Calculations on atomic I adsorbed on Ru(0001) precovered with 0.6 cymene per nm² (1.59 nm² cell, cymene: p-cymene) with optB88-vdW//rev-vdW-DF2 (remark: the same calculation in rev-vdW-DF2 missed its lab check on clean surfaces; the clean surface's cell may differ in width) yield a change in adsorption energy from the clean surface (positive if weaker) of 0.10 eV. With rev-vdW-DF2, we obtain for Mo((CH3)3CN)2(N(CH3)2)2 adsorbed on Mo(321) precovered with 16.2 B per nm² (1.67 nm² cell) (remark: this method missed its lab check on clean surfaces; an adsorbed state may be short-lived; the clean surface was searched harder than the layer) a change in adsorption energy from the clean surface (positive if weaker) of 0.40 eV. With r2SCAN+rVV10//rev-vdW-DF2, we obtain for atomic O adsorbed on Ir(211) precovered with 1.6 acac per nm² (1.82 nm² cell, acac: acetylacetonate) (remark: the same calculation in rev-vdW-DF2 missed its lab check on clean surfaces; the layer has a lower arrangement that the search missed; the search may have missed a lower arrangement of the layer; the clean surface's cell may differ in width) a change in adsorption energy from the clean surface (positive if weaker) of 0.08 eV. With RPBE//rev-vdW-DF2, we obtain for SiH2I adsorbed on Si-terminated Mo3Si(110) precovered with 5.9 I per nm² (1.35 nm² cell) (remark: the same calculation in rev-vdW-DF2 missed its lab check on clean surfaces; an adsorbed state may be short-lived) a change in adsorption energy from the clean surface (positive if weaker) of 1.98 eV.